Calculated properties

Calculations on the reaction MoO* → Mo* + O* on Si-terminated tetragonal MoSi2(112) with harmonic transition-state theory on optB88-vdW//rev-vdW-DF2 (remark: the same calculation in rev-vdW-DF2 missed its lab check on barriers; the saddle has no imaginary mode on a rigid slab; a much lower path may exist) yield a log10 of the forward rate constant in s⁻¹ at 200 °C of 1.1, a log10 of the forward rate constant in s⁻¹ at 300 °C of 3.1, a log10 of the forward rate constant in s⁻¹ at 400 °C of 4.6 and a common logarithm of the rate constant of the back reaction in s⁻¹ per site, at 300 °C and unit coverages of 6.8.
With harmonic transition-state theory on optB88-vdW//rev-vdW-DF2, we obtain for the reaction CoCl* → Co* + Cl* on Si-terminated CoSi2(111) precovered with 2.7 Co per nm² (1.12 nm² cell) (remark: the same calculation in rev-vdW-DF2 missed its lab check on clean surfaces' barriers; the program warned about an electronic state) a log10 of the forward rate constant in s⁻¹ at 200 °C of 11.6, a log10 of the forward rate constant in s⁻¹ at 300 °C of 11.7, a log10 of the forward rate constant in s⁻¹ at 400 °C of 11.9 and a common logarithm of the rate constant of the back reaction in s⁻¹ per site, at 300 °C and unit coverages of 12.1.
Calculations on the reaction Al(CH3CH(CH3)O)I* → AlI* + CH3CH(CH3)O* on Al-terminated γ-TiAl(110) with harmonic transition-state theory on r²SCAN+rVV10//rev-vdW-DF2 (remark: the same calculation in rev-vdW-DF2 missed its lab check on barriers; the slab's lower magnetic state isn't used) yield a log10 of the forward rate constant in s⁻¹ at 200 °C of 4.5, a log10 of the forward rate constant in s⁻¹ at 300 °C of 5.9, a log10 of the forward rate constant in s⁻¹ at 400 °C of 6.9 and a common logarithm of the rate constant of the back reaction in s⁻¹ per site, at 300 °C and unit coverages of 8.9.
Calculations on SiCl(CH₃)₂(a) → SiClCH₃(a) + CH₃(a) on the nickel (111) surface with harmonic transition-state theory on optB88-vdW//rev-vdW-DF2 (remark: the same calculation in rev-vdW-DF2 missed its lab check on barriers) yield a log10 of the forward rate constant in s⁻¹ at 200 °C of 6.0, a log10 of the forward rate constant in s⁻¹ at 300 °C of 7.1, a log10 of the forward rate constant in s⁻¹ at 400 °C of 7.9 and a common logarithm of the rate constant of the back reaction in s⁻¹ per site, at 300 °C and unit coverages of 7.2.